{"formula": "monoclinic ZrO2", "sg": "P21/c", "case": "(010) surface, 5.2 Å film", "xc": "vdW-DF-cx", "ionization potential (IP) [eV]": 3.71}
{"formula": "TiSnO4", "sg": "I-4m2", "case": "(100) surface, 7.8 Å film", "xc": "rigid-ion Morse (force field)", "surface energy σ [J/m²]": 1.67}